First-principles data

According to LAK on r2SCAN geometries, an O atom (bonded to 2 In, 1 Ga and 1 Zn; 3.12 Å from the defect) at interstitial H (charge +1; as a hydroxyl; nearest metals Zn at 2.6 Å, Zn at 2.6 Å, In at 2.8 Å, In at 2.9 Å and Ga at 3.2 Å) in amorphous InGaZnO₄ with a low mass density of 5.24 g cm⁻³ (remark: such values missed their lab check; a learned potential made the glass) has a ¹⁷O quadrupole coupling constant (C_Q) of 1.96 MHz.